{"formula": "TaLi₅O₅", "sg": "C2/m", "xc": "r²SCAN", "C11 [GPa]": 177, "C12 [GPa]": 75.1, "C13 [GPa]": 32.0, "C22 [GPa]": 298, "C23 [GPa]": 51.5, "C33 [GPa]": 233}
{"formula": "Al₂GaN₃", "sg": "Cm", "xc": "r²SCAN", "C46 [GPa]": 7.4}
{"formula": "In₂MnBiS₆", "sg": "P1̄", "xc": "r²SCAN", "C44 [GPa]": 23.5, "C55 [GPa]": 24.4, "C66 [GPa]": 23.1, "C14 [GPa]": -5.6, "C15 [GPa]": -1.0, "C16 [GPa]": 5.2}
{"formula": "KCrO3Cl", "sg": "P21/c", "xc": "r²SCAN", "C44 [GPa]": 8.4, "C55 [GPa]": 3.3, "C66 [GPa]": 8.3, "C15 [GPa]": 2.9, "C25 [GPa]": 1.3, "C35 [GPa]": -0.2}